SmPt2Si2 (space group P4/nmm) by r²SCAN -> mean atomic volume 17.5 Å³ per atom
Tb-Mg-Pt compound TbMgPt (space group P6̄2m) by r²SCAN -> mean atomic volume 21.2 Å³ per atom